DFT results

At the r2SCAN+rVV10 level, bis(cyclopentadienyl)dihydridomolybdenum adsorbed on a full inhibitor layer of bis(dimethylamino)dimethylsilane (bound by SiMe2(NMe2)2 + H* → SiC4H12N* + C2H7N; 2.1 per nm²), less one molecule per cell, on amorphous SiO2 with 4.1 OH per nm² (1.45 nm² cell) (remark: not checked against measurements; one patch of a glass that a learned potential made; the reference layer relaxed to a lower form; the slab has a lower form) shows an adsorption energy of the intact molecule, negative when bound of -0.74 eV.